DFT results

| crystal | symmetry | system | measured | theory | result |
|---|---|---|---|---|---|
| ordered In₀.₇₅Al₀.₂₅Sb | #160 | +3% biaxial strain in the (0001) plane | - | GGA-PBEsol | lattice constant a 4.688 Å; lattice constant c 87.50 Å; density 5.137 g/cm³; mean distance to the nearest neighbour 2.785 Å; shortest distance from Sb to its first shell of neighbours 2.672 Å; longest distance from Sb to its first shell of neighbours 2.852 Å |
| ordered NiSi₀.₂₅Ge₀.₇₅ | #6 | +2% biaxial strain in the (001) plane, other dimensions held | - | GGA-PBEsol | density of states within about 0.2 eV of the Fermi level 0.296 states/eV per atom; energy relative to the unstrained cell 11.38 meV/atom; mean in-plane stress, positive in tension 6.887 GPa |
| Fe₂BiScO₆ | #146 | spins ferromagnetic | - | DFT-LDA | largest spin moment on one atom 3.366 μB |
| cubic Cs₃Sb | - | +1.2% uniaxial strain along [110] | unstrained Cs3Sb (DO3, Fm-3m): band gap = 1.6 eV | GLLB-SC | theoretical band gap 2.60 eV |